First-principles data

r²SCAN+rVV10 gives the reaction NH3 → NH2* + H* (dissociative adsorption) on bare Al(111) surface (1.10 nm² slab cell) a d(H–N) at the TS (bond cleaved) of 1.57 Å and a νi(TS), lower bound of 1261 cm⁻¹. r²SCAN+rVV10 predicts that the reaction O-Zr(C5H5)(NMe2)2* + H2 → O-ZrH(C5H5)(NMe2)* + HNMe2 (co-reactant's ligand exchange; following O-H* + ZrCp(NMe2)3 → O-Zr(C5H5)(NMe2)2* + HNMe2; the grafted Zr is bonded to one O of the surface) on OH-terminated α-cristobalite SiO2(101) with 4.9 OH nm⁻² as single silanols (periodic cell with a 1.63 nm² cross section) has a saddle-point distance R(H···N) of the bond formed in the reaction of 1.41 Å, a saddle-point distance R(Zr···H) of the bond formed in the reaction of 2.09 Å, a H-H distance at the transition state (a bond that the reaction breaks) of 0.98 Å, a TS bond length of the scissile Zr-N bond of 2.19 Å and a lower bound on the magnitude of the unstable-mode frequency at the transition state of 1056 cm⁻¹. r²SCAN+rVV10 predicts that the reaction O-H* + Sb(NMe2)3 → O-Sb(NMe2)2* + HNMe2 (first ligand exchange) on hydroxylated α-Al2O3 substrate, (0001) face, bridging OH site density 15.3 nm⁻² (1.37 nm² slab cell) has a TS distance between the H and N atoms that become bonded of 1.13 Å, a TS distance between the Sb and O atoms that become bonded of 2.86 Å, a d(O–H) at the TS (bond cleaved) of 1.45 Å, a d(Sb–N) at the TS (bond cleaved) of 2.19 Å and a νi(TS), lower bound of 134 cm⁻¹.